O interstitial in an amorphous Al₂O₃ stack between TiN(001) electrodes with 5.2 nm⁻² excess O, 3.6 Å from the outer electrode plane, interface 1, amorphous Al₂O₃ region, 8.6×10¹³ per cm² by r2SCAN meta-GGA (remark: one site in one model; includes another atom's leaving its site; includes a wider rearrangement of the stack; only one void was searched; not checked against measurements) -> ΔEf at the gate-electrode Fermi level, O₂ molecules as reference -2.03 eV
α-Al2O3 (space group R-3c), Ga on Al's site next to La on Al's site, charge -1, spin 1/2, about C1 symmetry, nucleus: Ga with 5 O at 1.98 to 2.26 Å, part of the defect and with the most spin by r2SCAN on HSE06 geometries (remark: this charge is never the stable one; the isotropic part lacks core polarization; in a test radical the isotropic part was over 25% off the all-electron value) -> isotropic hf interaction constant a of ⁶⁹Ga 8507 MHz, b(⁶⁹Ga) (axial hf term, A∥ = a + 2b) 11.2 MHz
reaction of Ga(OH)₂F with H₂O to form Ga(OH)₃ and HF in the gas phase by PW6B95-D3(BJ)//ωB97X-D3(BJ) -> ΔH_rxn at 298 K 27.3 kJ/mol
β-trisilicon tetranitride, Mg–Mg defect pair (Mg_Si–Mg_Si), charge -2, atom: N with 1 N at 1.58 Å, 1 Si at 1.76 Å and 2 Mg at 2.03 to 2.04 Å, 2.0 Å from the defect by HSE06 ΔSCF on r2SCAN geometries (remark: such values missed their lab check) -> N 1s BE shift referenced to the same crystallographic site in the pristine host -0.22 eV, N 1s binding energy minus its site-averaged value in the defect-free lattice -0.53 eV
the reaction Ir(CH2CHCH2)(CO)2* → Ir(CO)2* + CH2CHCH2* on Ir(100) by harmonic transition-state theory on r2SCAN+rVV10//rev-vdW-DF2 (remark: the same calculation in rev-vdW-DF2 missed its lab check on barriers) -> lg(k_fwd/s⁻¹) at 200 °C 13.0, lg(k_fwd/s⁻¹) at 300 °C 13.0, lg(k_fwd/s⁻¹) at 400 °C 13.0, lg(k_rev/s⁻¹) at 300 °C, site-normalised, unit coverages 9.6
bare Ta(110), ordered monolayer of the carboxylic acid C12H24O3 (R-COOH → RCOO* + ½ H2, R = 11-hydroxyundecyl), 5.21 molecules per nm², 2 per cell by rev-vdW-DF2 (remark: this kind of calculation missed its lab check; a carboxylate has bent over, and binds through its carbon too) -> z_max(molecules) − z_max(uncoated surface), excluding H atoms 16.9 angstrom
w-aluminium nitride, Mg–Si defect pair (Mg_Al–Si_Al), charge +1, spin 1/2, about C1 symmetry, nucleus: Al with 4 N at 1.87 to 1.91 Å, 1.91 Å from the atom with the most spin by HSE06 hybrid DFT (remark: the isotropic part lacks core polarization) -> ²⁷Al Fermi contact coupling A_iso -25.3 MHz, ²⁷Al dipolar hyperfine coupling b (A∥ = a_iso + 2b) 0.95 MHz
one S atom on suspended graphene with a hexagonal hexavacancy whose 6 edge carbons are substituted with N by RPBE-D3(0) on r2SCAN+rVV10 geometries (remark: barely checked against measurements) -> deepest-site energy referenced to an adatom on the defect-free sheet -0.96 eV